Task: estimate the transition-state theory on rev-vdW-DF2//r2SCAN+rVV10 result for the etch step (*CH2)2(*O)SiF + CH3F(g) → (*CH2)(*O)SiF2 + *CH2(CH3) (CH3F breaking the Si-C back bond; CH2 in place of two of the site's O neighbours) on α-cristobalite SiO2(101) with 4.9 single silanols per nm² (1.63 nm² cell) (remark: r2SCAN+rVV10 missed its lab check on barriers).
Answer: log10 of the rate in s⁻¹ at which a free site reacts over the barrier with the gas at 1 Torr, 25 °C -47.9, log10 of the rate in s⁻¹ at which a free site reacts over the barrier with the gas at 1 Torr, 250 °C -26.6, log10 of the rate in s⁻¹ at which a free site reacts over the barrier with the gas at 1 Torr, 600 °C -15.0, log10 of the first-order rate constant in s⁻¹ for reaction of the adsorbed reactant at 25 °C -44.0, log10 of the first-order rate constant in s⁻¹ for reaction of the adsorbed reactant at 250 °C -20.2 and log10 of the first-order rate constant in s⁻¹ for reaction of the adsorbed reactant at 600 °C -7.5